DFT results

Task: estimate the MACE-MPA-0 (machine-learned potential) result for RhGeO4 (#65) (+1% [010] uniaxial strain).
Answer: E_strained − E_unstrained 1.068 meV/atom and σ (uniaxial, tension positive) 3.265 GPa